{"compound": "complex of Mg-for-Al and Hf-for-Al substitutions at a (10-10)-plane 180° domain wall in the wurtzite phase of AlN", "system": "the zigzag inversion boundary IDB*, charge 0, defect at (0.333, 0.667, 0) and (-0.667, -0.333, 0) of the non-polar parent's cell, one defect per 93 Å² of wall, wall moving held flat", "method": "LDA on r²SCAN+rVV10 geometries", "remark": "not checked against measurements", "highest overall climb for the wall to pass the defect (easier direction) [eV]": 3.085, "highest overall climb for the wall to pass the defect (harder direction) [eV]": 3.168, "barrier for the same area of wall without the defect [eV]": 2.976}
{"compound": "Al_Hf–V_O pair at the 180° (010) DW in polar o-phase Hf₀.₅Zr₀.₅O₂ (Pca2_1)", "system": "with the tetragonal pattern reversed and the polar layers in register, which is locally Pbca, cations ordered in planes that alternate along c, charge +1, defect at (0, 0, 0) and (0.25, -0.25, -0.25) of the non-polar parent's cell, 3-fold O site, one defect per 53 Å² of wall, wall moving with oxygen crossing the cation plane", "method": "LDA on r²SCAN+rVV10 geometries", "remark": "not checked against measurements; a well on the path isn't counted; uncorrected for its images' field, which can attract the wall", "highest overall climb for the wall to pass the defect (easier direction) [eV]": 0.936, "highest overall climb for the wall to pass the defect (harder direction) [eV]": 1.691}
{"compound": "Al_Zr–V_O pair at the 180° (100) DW in polar o-phase ZrO₂ (Pca2_1)", "system": "with the tetragonal pattern kept and the polar layers in register, charge +1, defect at (0, 0, 0) and (0.25, -0.25, 0.25) of the non-polar parent's cell, 3-fold O site, one defect per 51 Å² of wall, wall moving with oxygen staying in its cation tetrahedron", "method": "r²SCAN+rVV10", "remark": "not checked against measurements; the defect partly reverses its neighbours; the wall slides freely from some places; the fixed cell favours places midway through a step; depends on the cell's width; only estimated from the clean wall's barrier; uncorrected for its images' field, which can attract the wall", "highest overall climb for the wall to pass the defect (easier direction) [eV]": 0.392, "highest overall climb for the wall to pass the defect (harder direction) [eV]": 0.676}
{"compound": "Al in place of Hf paired with a vacancy of O at the 180° domain wall on (100) in polar orthorhombic (Pca21) HfO2", "system": "with the tetragonal pattern reversed and the polar layers in register, charge +1, defect at (0, 0, 0) and (0.25, -0.25, 0.25) of the non-polar parent's cell, 3-fold O site, one defect per 51 Å² of wall, wall moving with oxygen crossing the cation plane", "method": "r²SCAN+rVV10", "remark": "not checked against measurements; the defect changes its form as the wall passes; a layer can be half reversed, so the wall's places are only nominal; the wall slides freely from some places; uncorrected for its images' field, which can attract the wall", "highest overall climb for the wall to pass the defect (easier direction) [eV]": 1.152, "highest overall climb for the wall to pass the defect (harder direction) [eV]": 1.363}
{"compound": "Mg in place of Hf at the 180° domain wall on (010) in polar orthorhombic (Pca21) Hf0.5Zr0.5O2", "system": "with the tetragonal pattern kept and the polar layers in register, cations ordered in planes that alternate along c, charge -2, defect at (0, 0, 0) of the non-polar parent's cell, one defect per 53 Å² of wall, wall moving with oxygen staying in its cation tetrahedron", "method": "HSE06 on r²SCAN+rVV10 geometries", "remark": "not checked against measurements; the wall slides freely from some places; uncorrected for its images' field, which can attract the wall", "highest overall climb for the wall to pass the defect (easier direction) [eV]": 0.322, "highest overall climb for the wall to pass the defect (harder direction) [eV]": 0.329}
{"compound": "Sc in place of Al paired with a vacancy of N at the 180° domain wall on (10-10) in wurtzite AlN", "system": "the zigzag inversion boundary IDB*, charge +1, defect at (0.333, 0.667, 0) and (-0.333, 0.333, 0) of the non-polar parent's cell, one defect per 185 Å² of wall, wall moving held flat", "method": "r²SCAN+rVV10", "remark": "not checked against measurements; the path didn't fully converge; uncorrected for its images' field, which can attract the wall", "highest overall climb for the wall to pass the defect (easier direction) [eV]": 6.378, "highest overall climb for the wall to pass the defect (harder direction) [eV]": 6.384}
{"compound": "Y_Hf defect at the head-to-tail 90° (011) domain wall in Pca21 HfO₂", "system": "a twin that exchanges b and c, by the operation (a,c,b), charge -1, defect at (0.5, 0.5, 0) of the non-polar parent's cell, one defect per 74 Å² of wall, wall moving with oxygen staying in its cation tetrahedron", "method": "r²SCAN on r²SCAN+rVV10 geometries", "remark": "not checked against measurements; the periodic cell distorts the wall's potential step; the wall slides freely from some places; uncorrected for its images' field, which can attract the wall", "highest overall climb for the wall to pass the defect (easier direction) [eV]": 0.161, "highest overall climb for the wall to pass the defect (harder direction) [eV]": 0.186}
{"compound": "La substituting for Hf at the 180° domain wall on (100) in ferroelectric orthorhombic (Pca2_1) Hf₀.₅Zr₀.₅O₂", "system": "with the tetragonal pattern reversed and the polar layers in register, cations ordered in planes that alternate along c, charge -1, defect at (0, 0, 0) of the non-polar parent's cell, one defect per 51 Å² of wall, wall moving with oxygen crossing the cation plane", "method": "LDA on r²SCAN+rVV10 geometries", "remark": "not checked against measurements; the wall slides freely from some places; uncorrected for its images' field, which can attract the wall", "highest overall climb for the wall to pass the defect (easier direction) [eV]": 0.504, "highest overall climb for the wall to pass the defect (harder direction) [eV]": 0.560}
{"compound": "Y_Hf–V_O pair at the 180° (100) DW in polar o-phase Hf₀.₅Zr₀.₅O₂ (Pca2_1)", "system": "with the tetragonal pattern kept and the polar layers in register, cations ordered in planes that alternate along c, charge +1, defect at (0, 0, 0) and (0.25, -0.25, -0.25) of the non-polar parent's cell, 3-fold O site, one defect per 51 Å² of wall, wall moving with oxygen staying in its cation tetrahedron", "method": "r²SCAN on r²SCAN+rVV10 geometries", "remark": "not checked against measurements; the wall slides freely from some places; the fixed cell favours places midway through a step; depends on the cell's width; uncorrected for its images' field, which can attract the wall", "highest overall climb for the wall to pass the defect (easier direction) [eV]": 0.856, "highest overall climb for the wall to pass the defect (harder direction) [eV]": 1.081}
{"compound": "Sc in place of Ga paired with Sc in place of Ga at the 180° domain wall on (21-30) in wurtzite GaN", "system": "an IDB* with a kink every 2½ cells, whose step moves those kinks, charge 0, defect at (0.333, 0.667, 0) and (-0.333, 0.333, -0.5) of the non-polar parent's cell, one defect per 87 Å² of wall", "method": "r²SCAN+rVV10", "remark": "not checked against measurements", "highest overall climb for the wall to pass the defect (easier direction) [eV]": 1.412, "highest overall climb for the wall to pass the defect (harder direction) [eV]": 1.415, "barrier for the same area of wall without the defect [eV]": 1.138}